Q: What does rigid-ion Morse (force field) give for LiNbO3-type ZnTiO₃ in R3c (under uniaxial strain of -4.5% in the [0001] direction)?
A: The E_strain is 19.32 meV per atom and the longitudinal stress in uniaxial tension (+) or compression (−) is -13.40 GPa.

Task: estimate the EAM (force field) result for Fe₃Ni₂ in I4/mmm.
Answer: volume per atom 11.4 Å^3/atom

Task: estimate the vdW-DF2 result for BaZnGa₃ in I4̄m2.
Answer: DOS within ~0.2 eV of E_F 0.433 states/eV per atom

Task: estimate the MACE-MPA-0 (machine-learned potential) result for HfSnS₄ in Cmmm (remark: without LO-TO splitting).
Answer: highest phonon wavenumber at q = 0 (without LO–TO splitting) 362 cm⁻¹

Task: estimate the PBEsol result for LiBC₄P₄ in P4̄3m.
Answer: m_h* (harmonic average over directions) 2.984 m0, elastic stiffness c11 12.88 GPa, elastic stiffness c12 12.53 GPa and elastic stiffness c44 -0.91 GPa

Task: estimate the LDA result for PbSe2 in P42/mnm.
Answer: lowest optical phonon frequency at Γ (imaginary shown as negative) -76.99 cm⁻¹

Q: What does r2SCAN+rVV10 give for IrGaO₄ in Cmmm?
A: The DOS within ~0.4 eV of E_F is 0.512 states/eV per atom.

Task: estimate the HSE06 result for Cu7Ge in Fm-3m (+1.5% shear strain between [110] and [001]).
Answer: computed energy gap 0.00 eV

Task: estimate the TASK result for CaMnBr₆ in C2.
Answer: computed energy gap 0.47 eV

Task: estimate the HISS result for Pb₃SnSeS₃ in Cm.
Answer: volume per atom 26.8 Å^3/atom

Task: estimate the optB88-vdW result for BaGaSi in P6̄m2 (in the BaCuSi lattice).
Answer: DOS within ~0.2 eV of E_F 0.482 states/eV per atom and average Fermi velocity 4.580 10⁵ m/s

Task: estimate the r2SCAN+D3(BJ) result for TeO₃ in Pnnm.
Answer: theoretical density 6.236 g/cm3, average distance from each atom to its closest neighbor 1.911 Å, lattice parameter a 4.621 Å, lattice constant b 4.702 Å and mean distance d_avg of the 2 nearest atoms from the Te site 1.900 Å
In experiments on TeO3 (R-3c), the density is 5.07 g/cm³.